Simulation summary

Task: estimate the r2SCAN meta-GGA result for ordered Ta₁.₅Nb₀.₅O₅ [Pm].
Answer: atomic volume 17 Å3/atom

Q: What does DFT (PBE) give for SnGeSi2O8 [P1]?
A: The ΔH_f is -2.1 eV/atom.

Task: estimate the DFT (PBE) result for MoV₂NbO₆ [R3] (remark: doubtful).
Answer: largest atomic spin magnetic moment 1.702 μ_B

Q: What does DFT (PBE) give for an Al-for-Si substitution (site 4 of 4) in PdPt₂IrSi₄ [Pm] (6.25% Al)?
A: The unit cell dimension a is 5.571 Å, the b-axis length is 3.559 Å, the unit-cell edge length c is 6.081 Å, the average distance from the dopant site to its 8 nearest neighbors is 2.630 Å and the relative variation of the volume per atom is 0.258 %.

Task: estimate the DFT (PBEsol) result for the (001) surface of rutile CrO2 [P42/mnm] (7.2 Å film).
Answer: mean nearest-neighbour distance 1.776 Å, distance between the top and bottom atomic planes of the slab 6.235 Å and closest atom–atom distance 1.699 Å

Q: What does DFT (PBEsol) give for the (112̄0) ordered Ge₀.₅Si₂.₅C surface [R3m] (4.9 Å film)?
A: The mean nearest-neighbour distance is 2.056 Å, the distance between the top and bottom atomic planes of the slab is 4.500 Å and the closest atom–atom distance is 1.801 Å.

Task: estimate the PET-OMat-S (machine-learned potential) result for LiInTe2 [P3m1].
Answer: ΔH_f -0.6 eV/atom

Q: What does DFT-LDA give for the (010) Ge₂N₂O surface [Cmc2₁] (5.8 Å film)?
A: The ionization energy is 6.7 eV.

Task: estimate the DFT (PBE) result for a neutral B vacancy in Al3BN4 [Cmc21] (32-atom cell) (remark: doubtful: the moment doesn't fit the electron count, so bands are partly filled on this k-mesh).
Answer: net μ_spin per cell 2.5 μ_B and largest atomic spin magnetic moment 0.393 μ_B

Task: estimate the DFT (PBEsol) result for a neutral Ag vacancy in AgLi₃ [Fm3̄m] (32-atom cell, Li-rich).
Answer: E_f 0.3 eV

Task: estimate the DFT (PBEsol) result for the (110) surface of CoPt3Ni2 [P4/mmm] (3.8 Å film).
Answer: surface energy σ 2.5 J/m^2

Task: estimate the PBE+D3 result for a neutral Sb vacancy (site 2 of 3) in BiSb₃Se₂Te₄ [P1] (30-atom cell, from the pure elements) (remark: doubtful: it includes the strain energy of another functional's geometry).
Answer: E_f 1.7 eV

Q: What does r2SCAN+D3(BJ)-ATM give for the (112̄0) Sn₂AuIrZr₂ surface [R3m] (9.0 Å film)?
A: The electron work function is 4.2 eV.

Q: What does r2SCAN meta-GGA give for Nb₂KCsO₆ [P4/mmm]?
A: The atomic volume is 13 Å3/atom.

Task: estimate the DFT (PBEsol) result for neutral antisite Nb on the Ti sublattice in Mo₄Nb₂Ti [Cm] (28-atom cell, from the pure elements).
Answer: E_f -0.1 eV

Q: What does DFT (PBE) give for the (010) WGeSi surface [Cmcm] (4.0 Å film)?
A: The surface energy σ is 1.5 J/m^2.